Calculated properties

crystal	symmetry	case	method	remark	result
alpha-quartz SiO2	-	B–H complex (B_Si–H_i), total spin moment of 1 μB in the +1 charge state and 0 μB in the 0 charge state	DFT-HSE06	one vibration describes it poorly; from an extrapolated curve; such values missed their lab check	Huang Rhys factor (charge +1, from the geometry of charge 0) 25
monoclinic HfO2	P2_1/c, no. 14	Ni replacing Hf, total spin moment of 2 μB in the -2 charge state and 1 μB in the -3 charge state	DD-r2SCAN	one vibration describes it poorly; such values missed their lab check	Huang Rhys factor (charge -2, from the geometry of charge -3) 59; effective phonon energy (charge -2, along the -2/-3 configuration coordinate) 25 meV; effective phonon energy (charge -3, along the -2/-3 configuration coordinate) 18 meV